Calculated properties

When one HF molecule on free-standing nanoporous monolayer h-BN (one six-atom ring removed, 6 rim atoms each terminated by one H) (at the bottom of the physisorption potential well) is calculated with HSE06-D3(BJ) on r2SCAN+rVV10 geometries, the calculated band gap at Γ for a periodic sheet of 72 atoms is 5.64 eV.
When HCl/SiO2 (single molecule on a pristine free-standing hexagonal bilayer) (at the transition state for permeation) is calculated with HSE06-D3(BJ) on r2SCAN+rVV10 geometries, the calculated band gap at Γ for a periodic sheet of 84 atoms is 6.89 eV.